Calculated properties

compound, system, theory, "Mn magnetic moment (topmost sites, within atomic spheres) [μ_B]"
4H-BaSrMn2O6, "(10-10) surface, top layer a half-occupied layer of Ba2O2, then 2 O", r²SCAN+U, 2.45